At the DFT-PBEsol level, an orthorhombic BaTa₂O₆(100) slab (Pbam, No. 55) (6.1 Å thin film) shows a mean nearest-neighbour distance of 1.988 Å, a film thickness measured between the outermost atomic centers of 5.326 Å and a shortest interatomic contact of 1.830 Å.
At the DFT-PBE level, a monoclinic Zn₆SSe₅(010) slab (Cm, No. 8) (18.1 Å thin film) shows a mean nearest-neighbour distance of 2.415 Å, a film thickness measured between the outermost atomic centers of 16.46 Å and a shortest interatomic contact of 2.320 Å.
At the DFT-PBE level, a thin (110)-oriented layer of CdTe (about 9 Å thick, with selenium in place of the outermost tellurium) shows a mean nearest-neighbour distance of 2.703 Å, a vertical distance between the top and bottom atoms of 7.003 Å and a nearest-neighbor distance between a substituted site and the rest of the film of 2.656 Å.
According to PBE+D3(BJ), a two-dimensional structure of rhombohedral BiSbSTe₂ (R3m, No. 160) (2 layers thick) has a mean nearest-neighbour distance of 2.929 Å, a vertical distance between the top and bottom atoms of 16.94 Å and an average spacing between neighboring layers of 9.732 Å.